First-principles data

r2SCAN run on Ca3Pd3Ga2 (Cmcm, #63) finished: electrons per atom (filled shells, Pd 4d) = 9.5, band centre from the Fermi level (filled shells, Pd 4d) = -3.16 eV, electrons per atom (filled shells, Ga 4s) = 1.5, band centre from the Fermi level (filled shells, Ga 4s) = -6.26 eV, electrons per atom (filled shells, Ga 4p) = 2.5, band centre from the Fermi level (filled shells, Ga 4p) = -2.56 eV
r2SCAN+rVV10 run on C14H12N2O3 (P-1) finished: electrons per atom (filled shells, N 2p) = 3.7, band centre from the valence band top (filled shells, N 2p) = -4.56 eV
r2SCAN run on RuCuSn4 (I4/mcm, #140) finished: electrons per atom (filled shells, Ru 4d) = 7.6, band centre from the Fermi level (filled shells, Ru 4d) = -2.27 eV, electrons per atom (filled shells, Cu 3d) = 9.8, band centre from the Fermi level (filled shells, Cu 3d) = -2.95 eV, electrons per atom (filled shells, Sn 5s) = 1.4, band centre from the Fermi level (filled shells, Sn 5s) = -7.28 eV
r2SCAN run on Mg6TiO8 (Fm-3m, #225) finished: electrons per atom (filled shells, Ti 3d) = 2.0, band centre from the valence band top (filled shells, Ti 3d) = -2.98 eV, electrons per atom (filled shells, O 2p) = 5.4, band centre from the valence band top (filled shells, O 2p) = -1.90 eV